When Li4Ba4MgB30 in P4/m is calculated with DFT-r2SCAN, the total magnetic moment per atom is 0.00 Bohr magnetons per atom.